Computed values

Within r2SCAN on HSE06 geometries, As on a lattice site neighboring a Ge vacancy (As_Ge–V_Ge) in germanium (at the measured lattice, charge -2, spin 1/2, about Cs symmetry, nucleus: Ge with 4 Ge at 2.46 to 2.53 Å, 2.53 Å from the atom with the most spin, mean of 2 alike) (remark: probably depends on the cell's size; sensitive to the k-mesh; the isotropic part lacks core polarization) is found to have an isotropic ⁷³Ge hyperfine coupling a of -26.0 MHz and an axial ⁷³Ge hyperfine coupling b (A∥ = a + 2b) of -3.32 MHz.